We ran r2SCAN meta-GGA on rhombohedral NpHO in R3̄m and found that its spacing between the uppermost valence band and the next one of like spin is 0.00 eV.
When triclinic Y₆CrGe₂S₁₄ in P1 is calculated with r2SCAN meta-GGA, the spacing between the uppermost valence band and the next one of like spin is 1.26 eV.
When Mg2MnBr6 in P-31m is calculated with r²SCAN+U+rVV10, the spacing between the uppermost valence band and the next one of like spin is 0.00 eV.
We ran r²SCAN+U+rVV10 on trigonal NaTl₃Mn₂Cl₈ in P3̄m1 and found that its spacing between the uppermost valence band and the next one of like spin is 0.01 eV.
We ran r2SCAN meta-GGA on EuCuF6 in R-3 and found that its spacing between the uppermost valence band and the next one of like spin is 0.01 eV.
We ran r²SCAN+U on tetragonal Sr₂MnTeO₆ in I4/m and found that its spacing between the uppermost valence band and the next one of like spin is 0.63 eV.
When monoclinic GdVO₃ in Pc is calculated with r²SCAN+U, the spacing between the uppermost valence band and the next one of like spin is 0.00 eV.
When trigonal Rb₃ZnMn₂F₉ in P3̄m1 is calculated with r²SCAN+U, the spacing between the uppermost valence band and the next one of like spin is 0.00 eV.